DFT results

Crystal	Space group	System	Theory	Remark	Result	lab value
SrCaNCl	R3̄m	-	DFT-LDA	-	G_VRH 41.06 GPa; Young's modulus (Voigt–Reuss–Hill average) 102.3 GPa; C11 129.3 GPa; C12 40.04 GPa; C13 37.31 GPa	-
Hf3ZrCN3	I4mm	on the lattice of Hf3TiCN3	DFT (PBEsol)	-	DOS within ~0.2 eV of EF 0.257 states/eV per atom	-
ZrTaMo₂	Fm3̄m	-	optB88-vdW	-	heat of formation -0.08 eV atom⁻¹	-
NaEuS₂	R3̄m	-	PET-OMat-S (machine-learned potential)	-	mean atomic volume 24.2 Å³ per atom	-
HfTiS₄	C2/c	at the lattice parameters of HfZrS₄	HSE06 hybrid DFT	-	calculated minimum direct band gap 1.549 eV	-
Mg4TaNbN6	Cm	-	DFT (PBEsol)	without LO-TO splitting	highest Γ-point phonon frequency 838 cm-1	-
Be₄Zn₂S₃Se₃	P3m1	-	HISS	-	calculated bandgap energy 3.58 eV	-
Ti₂CuAl₃	Cmmm	-	PET-OMat-S (machine-learned potential)	without LO-TO splitting	highest Γ-point phonon frequency 347 cm-1	-
V2CGe	P63/mmc	at 6 GPa	DFT (PBEsol)	-	mean atomic volume 11.2 Å³ per atom	-
RbLiCd₃O₄	Cm	under uniaxial strain of -0.5% in the [010] direction	GW (G0W0 from HSE06)	-	calculated minimum direct band gap 2.340 eV	-
TiO₂	Pna2₁	at the lattice parameters of GeO₂	HSE06 hybrid DFT	without LO-TO splitting	highest Γ-point phonon frequency 959 cm-1	unstrained TiO2 (rutile, P42/mnm): highest zone-centre phonon = 826 cm⁻¹ (Raman-active B2g mode)
Fr₃LaF₆	I4/m	-	PET-MAD-S 1.6+D3(BJ) (machine-learned potential)	-	heat of formation -3.44 eV atom⁻¹	-
MnRu₄Ga₃	R3̄m	at the lattice parameters of MnCo₄Ga₃	r2SCAN meta-GGA	-	average nearest-neighbour interatomic distance 2.455 Å; d_avg (Ru site to first-shell neighbours) 2.579 Å	-
Sr₄Zn	Pm3̄m	at the lattice parameters of Sr₄Ag	DFT (PBEsol)	without LO-TO splitting	highest Γ-point phonon frequency 156 cm-1	-
HfRhPtSi	I4̄m2	-	HSE06 hybrid DFT	-	mean atomic volume 15.3 Å³ per atom	-
SrPbSSe	P4/mmm	-	DFT (PBEsol)	without LO-TO splitting	highest Γ-point phonon frequency 193 cm-1	-
Zr₃TiBi₂Sb₂	P3m1	-	PET-OMat-S (machine-learned potential)	without LO-TO splitting	highest Γ-point phonon frequency 227 cm-1	-
Lu₃FeSb	P4/mmm	at the lattice parameters of La₃FeSb	optB88-vdW	-	DOS within ~0.2 eV of EF 1.106 states/eV per atom	-
Mg₃CdSSeTe₂	Cm	-	DFT (PBEsol)	-	conduction-band effective mass 0.18 m₀	-
Fe₂SnGe	P4/mmm	-	DFT (PBEsol)	-	crystallographic density Dx 9.493 g/cc; average nearest-neighbour interatomic distance 2.582 Å; unit-cell parameter a 4.202 Å; lattice parameter c 3.001 Å; average Sn-site bond length (8 nearest neighbors) 2.582 Å	-
Sc2PdPtZn	Cm	-	HISS	-	calculated bandgap energy 0.00 eV	-
Sc₂IrAg	P4/mmm	-	HSE06 hybrid DFT	-	lowest zone-center optical phonon frequency (negative if imaginary) 61.06 cm-1	-
V₃C₂	R3̄c	-	r2SCAN meta-GGA	-	mean atomic volume 10.2 Å³ per atom	-
2H-WSe2	P63/mmc	+0.5% uniaxial strain along [11-20]	r²SCAN+D3(BJ)	-	mean transverse normal strain -0.097 %	-